Calculated properties

MACE-MPA-0 (machine-learned potential) run on Au3In in Pmmn, neutral In vacancy, 32-atom cell, Au-rich finished: formation energy = 0.5 eV
DFT (r2SCAN) run on intermetallic Ru3Rh in Pm-3m, #221 finished: formation energy = 0.1 eV/atom
hybrid DFT (HSE06) run on AgCu2Cl3 (silver copper chloride) in I-4m2, #119, (100) surface plane, 5.7 Å thick film finished: calculated band gap = 2.7 eV
DFT (PBE) run on PtSeTe in P3m1, #156, (11-20) surface plane, 3.9 Å thick film finished: ionization energy = 4.7 eV